First-principles data

crystal, symmetry, case, functional, average distance between the defect C atom and 2 neighboring O atoms [Å]
HZO, Pc, "(C_O + La_Hf) complex, polar orthorhombic phase, Hf and Zr in alternate (001) planes, charge +1, at a 4-fold site of O, C1 symmetry", HSE06 at r²SCAN's lattice, 1.474